Computed values

compound & symmetry & system & method & remark & electron effective mass [m_e] \\
\hline
rhombohedral perovskite BiAlO$_{3}$ & - & uniaxial strain ∥ [11-20]: +2.4% & HSE & - & 0.35 \\
SrPdO3 & P63/mmc & - & r²SCAN+rVV10 & - & 0.95 \\
Hf$_{2}$TeSH$_{2}$Br$_{2}$ & Pm, No. 6 & - & MGGAC & doubtful & 0.80 \\
C6H16O4P2 & P-1 & at 4 GPa & rVV10 & - & 0.99 \\
C4Cl6Ge2O4Ru & P21/c & at 4 GPa & rVV10 & doubtful & 3.24 \\
ordered Hf$_{0.125}$Ti$_{0.875}$O$_{2}$ & P1, No. 1 & - & GGA-PBEsol & - & 1.57 \\
LaYAl$_{2}$O$_{6}$ & Imm2, No. 44 & +1.6% uniaxial deformation along [100], cell otherwise fixed & r²SCAN & - & 0.77 \\
Na$_{3}$BrI$_{2}$ & Imm2, No. 44 & - & HSE & - & 0.37 \\
CO & Pnma, No. 62 & - & r²SCAN+rVV10 & - & 1.32 \\
ZnBe$_{2}$S$_{2}$Se & C222, No. 21 & - & r²SCAN & - & 0.30 \\
InSeI & P3m1, No. 156 & - & HSE06+D3 & - & 0.45 \\
CO2 & P6222 & - & mTASK & - & 0.90 \\
wurtz-stannite MgCu$_{2}$SiS$_{4}$ & - & - & GGA-PBEsol & - & 0.23 \\
Ca2I3Br & P-3m1 & - & optB88-vdW & - & 0.37 \\
Si$_{3}$Ge$_{4}$ & C2/m, No. 12 & at 4 GPa & GFN1-xTB (tight binding) & doubtful: the gap is so narrow that the bands may be inverted & 0.31 \\
Ba$_{3}$WO$_{6}$ & Fm-3m, No. 225 & at 15 GPa & r²SCAN & - & 0.65 \\
C$_{7}$H$_{5}$N$_{3}$S$_{6}$ & P-1, No. 2 & - & rVV10 & doubtful & 2.18 \\
C10H10O4Te2 & P-1 & - & rVV10 & doubtful & 1.58 \\
C$_{34}$H$_{20}$F$_{4}$O$_{2}$ & P-1, No. 2 & at 6 GPa & HISS & doubtful & 2.12 \\
thallium zinc iodide (TlZn$_2$I$_5$) & C2 & on the lattice of CsZn2I5 & AM05 & doubtful & 0.98 \\
Ga$_{5}$AlP$_{2}$Sb$_{4}$ & C2, No. 5 & -2.4% (001) biaxial strain & GGA-PBEsol & - & 0.07 \\
Cs$_{2}$NaNF$_{6}$ & Fm-3m, No. 225 & - & r²SCAN+D3(BJ) & - & 1.63 \\
C$_{4}$H$_{21}$NO$_{6}$ & P2$_{1}$/m, No. 11 & at 2 GPa & rVV10 & - & 0.88 \\
GaSiP & R3m, No. 160 & - & BLYP & - & 0.12 \\